DFT results

At the r²SCAN level, tetragonal Mo2Si [I4/mcm, #140] shows an a-axis length of 5.933 Å, a cell parameter along the c axis of 4.918 Å, a crystal density of 8.440 g/cc, a mean distance to the closest neighbouring atom of 2.521 Å, a d_min(Mo–first shell) of 2.552 Å and a longest Mo–neighbour distance in the first coordination sphere of 3.162 Å.